Simulation summary

SG4 run on CaMg₆Cu₆ (C2/m, monoclinic), neutral vacancy on the Cu sublattice (V_Cu) (site 2 of 2), cell size N_atoms = 26 finished: density of states within about 0.4 eV of the Fermi level = 0.431 states/eV per atom
r2SCAN+D3(BJ)+SOC run on YIr₆Ge₃Si (P-6m2, hexagonal), neutral vacancy on the Ge sublattice (V_Ge), cell size N_atoms = 33 finished: density of states within about 0.4 eV of the Fermi level = 0.429 states/eV per atom
HSE06 run on Ru₁₂AlGa₂ (I4/m, tetragonal) finished: density of states within about 0.4 eV of the Fermi level = 0.821 states/eV per atom
r2SCAN+SOC run on Mg₂Rh (P-62m, hexagonal), Ag atom occupying a Mg lattice site (Ag_Mg) (12-fold site), 1 out of 18 finished: density of states within about 0.4 eV of the Fermi level = 0.352 states/eV per atom
PBEsol run on La₂Rh₃Zn (R-3m, rhombohedral) finished: density of states within about 0.4 eV of the Fermi level = 0.490 states/eV per atom
rev-vdW-DF2 run on MgTiRh₄Zn₂ (P4/mmm, tetragonal), neutral Rh antisite on the Mg site (Rh_Mg), cell size N_atoms = 32 finished: density of states within about 0.4 eV of the Fermi level = 0.538 states/eV per atom
r2SCAN+rVV10 run on WCrFeAl (F-43m, cubic) finished: density of states within about 0.4 eV of the Fermi level = 0.679 states/eV per atom, spin polarisation near the Fermi level = -87.69 %, largest spin moment on one atom = 0.965 μB
HSE06 run on YNbSn (P4/nmm), neutral Sn vacancy, 24-atom cell finished: density of states within about 0.4 eV of the Fermi level = 0.753 states/eV per atom
rMS-RPBEl run on LaCo₂SiP (I4mm, tetragonal), Se atom occupying a P lattice site (Se_P), 1 out of 5 finished: density of states within about 0.4 eV of the Fermi level = 0.551 states/eV per atom, spin polarisation near the Fermi level = 17.68 %, net spin moment of the cell = 6.699 μB, largest spin moment on one atom = 0.781 μB
PBEsol run on SrPd₆Sb₄ (P-6m2, hexagonal), Y atom occupying a Sr lattice site (Y_Sr), 1 out of 6 finished: density of states within about 0.4 eV of the Fermi level = 0.446 states/eV per atom
PBEsol run on La₂MnIr₃ (R-3m, rhombohedral) finished: density of states within about 0.4 eV of the Fermi level = 0.694 states/eV per atom, spin polarisation near the Fermi level = -9.81 %, largest spin moment on one atom = 2.857 μB
r2SCAN+rVV10 run on cubic perovskite strontium ferrate(IV), Cu atom occupying a Fe lattice site (Cu_Fe), 1 out of 8 (remark: doubtful) finished: density of states within about 0.4 eV of the Fermi level = 0.147 states/eV per atom, spin polarisation near the Fermi level = 17.60 %, net spin moment of the cell = 25.16 μB, largest spin moment on one atom = 3.231 μB
LDA run on ordered In₃Se₃.₅S₀.₅ (C2/m, monoclinic), dopants on nearby sites finished: density of states within about 0.4 eV of the Fermi level = 0.182 states/eV per atom
HISS run on MgHfZn₁₁ (P-1, triclinic), Ag atom occupying a Zn lattice site (Ag_Zn) (site 5 of 7), 1 out of 22 finished: density of states within about 0.4 eV of the Fermi level = 0.193 states/eV per atom
HSE06 run on ZrVRh₆ (P4/mmm, tetragonal), Mo atom occupying a vanadium lattice site (Mo_V), 1 out of 4 finished: density of states within about 0.4 eV of the Fermi level = 0.453 states/eV per atom
rVV10 run on VSnS₂Se₂ (Cm, monoclinic), N atom occupying a Se lattice site (N_Se) (next to 1 Sn and 2 V), 1 out of 12 finished: density of states within about 0.4 eV of the Fermi level = 0.437 states/eV per atom, spin polarisation near the Fermi level = 26.17 %, net spin moment of the cell = 2.82 μB, largest spin moment on one atom = 0.958 μB
PBEsol run on Au8Cu7Mo (I4/mmm), middle pair finished: density of states within about 0.4 eV of the Fermi level = 0.384 states/eV per atom, interaction energy of the pair (negative for attraction) = -1.192 eV
HSE06 run on W2TiMoSe8 (Pmm2), P substituting for Se (next to 1 Ti and 2 W), 1 in 16 (remark: doubtful: the average over energy may be far from the value at the Fermi level itself, and can even change the other way) finished: density of states within about 0.4 eV of the Fermi level = 0.210 states/eV per atom
HSE06 run on Ca₆MgGa (I4/mmm, tetragonal), neutral native Ca interstitial (Caᵢ), cell size N_atoms = 32 (remark: doubtful: a label or description may not fit the structure that was computed) finished: density of states within about 0.4 eV of the Fermi level = 0.696 states/eV per atom
OFR2 run on TaRuP (Pnma, orthorhombic), Fe atom occupying a Ru lattice site (Fe_Ru), 1 out of 8 finished: density of states within about 0.4 eV of the Fermi level = 0.358 states/eV per atom
HSE06 run on Sc₂ZrCoCu₂Al₃ (Amm2, orthorhombic), neutral Cu antisite on the Sc site (Cu_Sc), cell size N_atoms = 36 finished: density of states within about 0.4 eV of the Fermi level = 0.573 states/eV per atom
rev-vdW-DF2 run on ordered Zr₁.₈₇₅Ti₀.₁₂₅Co (Imm2, orthorhombic) finished: density of states within about 0.4 eV of the Fermi level = 1.127 states/eV per atom
LAK run on MgTi2C (P63/mmc), neutral Ti vacancy, 32-atom cell finished: density of states within about 0.4 eV of the Fermi level = 0.670 states/eV per atom
r2SCAN+D3(BJ)-ATM run on ZrTiB4 (P6/mmm), Nb substituting for Ti, 11.1% Nb finished: density of states within about 0.4 eV of the Fermi level = 0.139 states/eV per atom